DFT results

K3NiO3 (C2/m); r²SCAN; net spin moment 0.00 μB/atom
manganese thiochromite (C2/m); GGA-PBEsol; net spin moment 0.15 μB/atom [expt.: MnCr2S4 (spinel, Fd-3m): saturation moment per atom = 0.186 μB (low temperature, canted Mn sublattice)]
AlB2-type chromium diboride, at a pressure of 8 GPa; GGA-PBEsol; net spin moment 0.26 μB/atom
CsCl-type CoFe, at a pressure of 12 GPa; GGA-PBEsol; net spin moment 2.19 μB/atom [expt.: CoFe (Pm-3m) at ambient pressure: saturation moment per atom = 2.42 μB (ordered alloy)]
Ru6GaSn (P-6m2); r²SCAN; net spin moment 0.52 μB/atom
Mn3Co3AsP2 (P-62m), +2.25% shear strain between [1-100] and [11-20]; GGA-PBE; net spin moment 1.02 μB/atom
NbNi3 (Pm-3m), at 7.5 GPa; GGA-PBE; net spin moment 0.19 μB/atom
fcc cobalt metal; GGA-PBE; net spin moment 1.66 μB/atom [expt.: saturation moment per atom = 1.7 μB (fcc, approximate value)]